Compound; System; Method; Remark; Result
bare W(110) surface; "Mo(CO)6 adsorbed on a full inhibitor layer of benzenethiol (bound by PhSH → C6H5* + S* + ½ H2; 2.0 per nm²), surface cell area 1.48 nm²"; r²SCAN+rVV10; -; "shortest distance from the molecule's O to the surface's W 2.24 Å; height of the precursor Mo atom above the topmost heavy atom of the undisturbed layer 2.9 Å; Bader charge of the adsorbate -0.17 e"
amorphous WO3 with 4.1 OH per nm² (a model of tungsten's native oxide); (cyclopentadienyl)trimethoxohafnium adsorbed, 1.46 nm² cell; r²SCAN+rVV10; "a structure isn't fully relaxed; one patch of a glass that a learned potential made; the adsorbed molecule has a nearly broken bond"; "shortest distance from the molecule's O to the surface's W 2.03 Å; shortest distance from the molecule's Hf to the surface's O 2.19 Å; relative lengthening of the molecule's most elongated Hf-O bond upon adsorption 22 %; Bader charge of the adsorbate 0.27 e"